Simulation summary

Within r²SCAN+rVV10 on rescaled r²SCAN geometries, H trapped at a vacancy of Si in NbSi2 (P6222) (remark: not checked against measurements) is found to have a common logarithm of the vacancy content per matrix atom that puts half of the H in H–vacancy complexes at 100 °C of -12.7, a common logarithm of the vacancy content per matrix atom that puts half of the H in H–vacancy complexes at 400 °C of -7.3 and a common logarithm of the vacancy content per matrix atom that puts half of the H in H–vacancy complexes at 800 °C of -4.8.
The bound H–vacancy pair, with the vacancy on the N site, in TiTaN2 (I4_1/amd, #141) was studied in PBEsol on rescaled r²SCAN geometries (remark: not checked against measurements; the real crystal is probably full of vacancies, unlike this ideal one), where its common logarithm of the vacancy content per matrix atom that puts half of the H in H–vacancy complexes at 100 °C equals -39.1, its common logarithm of the vacancy content per matrix atom that puts half of the H in H–vacancy complexes at 400 °C equals -21.8 and its common logarithm of the vacancy content per matrix atom that puts half of the H in H–vacancy complexes at 800 °C equals -13.8.
Within RPBE on rescaled r²SCAN geometries, H trapped at a vacancy of Ta in Ta5N6 (P63/mcm) (the lowest of the inequivalent Ta sites) (remark: not checked against measurements; the real crystal is probably full of vacancies, unlike this ideal one; a site further from the vacancy may bind it more) is found to have a common logarithm of the vacancy content per matrix atom that puts half of the H in H–vacancy complexes at 100 °C of -5.3, a common logarithm of the vacancy content per matrix atom that puts half of the H in H–vacancy complexes at 400 °C of -3.4 and a common logarithm of the vacancy content per matrix atom that puts half of the H in H–vacancy complexes at 800 °C of -2.6.